{"compound": "RaCaScNbO6", "space_group": "F-43m", "method": "LAK", "formation energy [eV/atom]": -3.34}
{"compound": "ZnSn₂CaO₄", "space_group": "#44", "method": "vdW-DF-cx", "remark": "doubtful: it relaxed to a cell whose proportions differ from the given one's by over 8%", "formation energy [eV/atom]": -1.69}